First-principles data

## TaNb2MoAs4 (P1)
r²SCAN results
transverse sound velocity v_t of the polycrystalline aggregate: 3.331 km s⁻¹
elastic-constant Debye temperature T_D: 427.6 K

## Pb3S2Te (C2/c)
GGA-PBEsol results
transverse sound velocity v_t of the polycrystalline aggregate: 1.859 km s⁻¹
elastic-constant Debye temperature T_D: 202.4 K

## Co5Si (P4/mmm)
GGA-PBEsol results
transverse sound velocity v_t of the polycrystalline aggregate: 3.533 km s⁻¹
elastic-constant Debye temperature T_D: 538.6 K

## Bi3Zr4Y4Sb (Amm2)
PET-OMat-S (machine-learned potential) results
transverse sound velocity v_t of the polycrystalline aggregate: 2.137 km s⁻¹
elastic-constant Debye temperature T_D: 238.7 K

## GaAlLi2K4P4 (I222)
GGA-PBEsol results
transverse sound velocity v_t of the polycrystalline aggregate: 2.914 km s⁻¹
elastic-constant Debye temperature T_D: 339.6 K

## Zn3BeSe3S (R3m)
r²SCAN results
transverse sound velocity v_t of the polycrystalline aggregate: 2.748 km s⁻¹
elastic-constant Debye temperature T_D: 333.5 K

## Pt4Se3S (P-1)
PET-OMat-S (machine-learned potential) results
transverse sound velocity v_t of the polycrystalline aggregate: 1.848 km s⁻¹
elastic-constant Debye temperature T_D: 229.9 K

## MgCd3Ta4Cu16 (P-43m)
PET-OMAD-S (machine-learned potential) results
transverse sound velocity v_t of the polycrystalline aggregate: 2.226 km s⁻¹
elastic-constant Debye temperature T_D: 313.1 K

## Al4PtNiCo10 (Imm2)
SevenNet-l3i5 (machine-learned potential) results
transverse sound velocity v_t of the polycrystalline aggregate: 2.327 km s⁻¹
elastic-constant Debye temperature T_D: 344.6 K

## NiCu3Co (Cm)
r²SCAN results
transverse sound velocity v_t of the polycrystalline aggregate: 2.596 km s⁻¹
elastic-constant Debye temperature T_D: 387.6 K

## Co4Nb4Si3Ge (P-43m)
MACE-MPA-0 (machine-learned potential) results
transverse sound velocity v_t of the polycrystalline aggregate: 3.474 km s⁻¹
elastic-constant Debye temperature T_D: 465.3 K

## La8P4Se2S (C2/m)
r²SCAN results
transverse sound velocity v_t of the polycrystalline aggregate: 2.693 km s⁻¹
elastic-constant Debye temperature T_D: 289.2 K

## SrCaSe2S2 (Pnc2)
SevenNet-l3i5 (machine-learned potential) results
transverse sound velocity v_t of the polycrystalline aggregate: 2.413 km s⁻¹
elastic-constant Debye temperature T_D: 275.6 K

## Cd4SeTe2S (Pm)
PET-OMAD-S (machine-learned potential) results
transverse sound velocity v_t of the polycrystalline aggregate: 1.576 km s⁻¹
elastic-constant Debye temperature T_D: 169.8 K

## TiYO3 (R3c)
MACE-MPA-0 (machine-learned potential) results
transverse sound velocity v_t of the polycrystalline aggregate: 3.137 km s⁻¹
elastic-constant Debye temperature T_D: 457.1 K

## Ga2InBNP3 (P1)
r²SCAN results
transverse sound velocity v_t of the polycrystalline aggregate: 3.782 km s⁻¹
elastic-constant Debye temperature T_D: 490.4 K

## Pd2Cu4Ag (Cm)
PET-OMat-S (machine-learned potential) results
transverse sound velocity v_t of the polycrystalline aggregate: 1.992 km s⁻¹
elastic-constant Debye temperature T_D: 279.3 K

## Sr6As3P (Cm)
PET-OMAD-S (machine-learned potential) results
transverse sound velocity v_t of the polycrystalline aggregate: 1.956 km s⁻¹
elastic-constant Debye temperature T_D: 206.8 K

## Pt4W3Mo (Fmm2)
PET-OMAD-S (machine-learned potential) results
transverse sound velocity v_t of the polycrystalline aggregate: 2.717 km s⁻¹
elastic-constant Debye temperature T_D: 366.1 K

## CaGaBSnO6 (R3)
HISS results
transverse sound velocity v_t of the polycrystalline aggregate: 3.429 km s⁻¹
elastic-constant Debye temperature T_D: 499.4 K

## Ir3CoTa4Ge4 (R3m)
MACE-MPA-0 (machine-learned potential) results
transverse sound velocity v_t of the polycrystalline aggregate: 1.983 km s⁻¹
elastic-constant Debye temperature T_D: 252.6 K

## Cu10Ni3Co3 (Cmmm)
PET-OMat-S (machine-learned potential) results
transverse sound velocity v_t of the polycrystalline aggregate: 2.540 km s⁻¹
elastic-constant Debye temperature T_D: 376.7 K

## MgHgZnTe3 (Cm)
GGA-PBEsol results
transverse sound velocity v_t of the polycrystalline aggregate: 1.618 km s⁻¹
elastic-constant Debye temperature T_D: 170.7 K

## Hg2Mg2Se3S (Pm)
GGA-PBEsol results
transverse sound velocity v_t of the polycrystalline aggregate: 1.628 km s⁻¹
elastic-constant Debye temperature T_D: 183.0 K